Computed values

According to HSE06, D022 Pd$_3$In (remark: doubtful: it includes the strain energy of another functional's geometry) has an enthalpy of formation of -0.64 eV atom⁻¹.